Simulation summary

According to r2SCAN, Sc5MgRu6 [Immm] has an electronic density of states at the Fermi level N(EF) of 0.97 per eV per atom.
According to r²SCAN+rVV10, SrEuAu2Sb2 [P-3m1] has a N(EF) with SOC of 0.14 per eV per atom.
According to r2SCAN, HfTiP [Pnma] has a net magnetization of 0.07 Bohr magnetons per atom.
According to r²SCAN+rVV10, MnRhTe4 [P2/m] has a resistivity–mean free path product along the worst axis of 53.4 ×10⁻¹⁶ Ω m².
According to r2SCAN, BaAu2ZnSn [I-4m2] has a shortest Au–Sn bond length of 2.73 Å, a shortest Au–Zn bond length of 2.73 Å and a shortest Ba–Au bond length of 3.58 Å.
At the r2SCAN level, MoRh4Ir [Cmmm] shows an unscreened intraband plasma energy of 5.60 eV, a minimum unscreened plasma energy over polarizations of 4.79 eV, a ħω of the lowest plasmon of 9.65 eV, a plasmonic figure of merit −ε′/ε″ at 633 nm of 0.53, a solar absorptance of an opaque sample of 24 % and a daylight transmittance of a 10 nm film of 8 %.
At the r2SCAN level, Cu9Ag [Pmmm] shows an average Bader charge of Cu of 0.01 e and an average Bader charge of Ag of -0.12 e.
According to HSE06, Li3In(PO4)2 [C2/m] has a calculated minimum vertical gap between the valence and conduction bands of 5.77 eV and a calculated band-gap energy (incl. SOC) of 5.59 eV.